Computed values

* W3Mo (Pm-3n), (210)-oriented surface: r2SCAN+rVV10 work function 4.51 eV
* Re2B (P6_3/mmc), (20-21)-oriented surface: r2SCAN meta-GGA work function 4.95 eV
* Fe8Co7Ni (P4/mmm), (112)-oriented surface: r2SCAN meta-GGA work function 4.65 eV
* Hf2B2C (P6_3/mmc), (10-14)-oriented surface: r2SCAN meta-GGA work function 3.85 eV
* ScTiB4 (Pmmm), (111)-oriented surface: r2SCAN meta-GGA work function 4.08 eV
* Ta3Nb (Pm-3n), (221)-oriented surface: r2SCAN meta-GGA work function 3.85 eV
* BaCaIr4 (F-43m), (110)-oriented surface: r2SCAN meta-GGA work function 3.60 eV
* La5AuTe4 (I4/mmm), (112)-oriented surface: r2SCAN meta-GGA work function 2.75 eV
* zirconium monosilicide (ZrSi) (I4_1/amd), (110)-oriented surface: r2SCAN meta-GGA work function 4.10 eV
* In4Se (I4/m), (321)-oriented surface: r2SCAN+rVV10 work function 4.14 eV
* Au2In3 (P6_3/mmc), (0001)-oriented surface: r2SCAN meta-GGA work function 3.76 eV
* Tc4GeSi (P4/mmm), (110) surface: DFT (PBEsol) work function 4.56 eV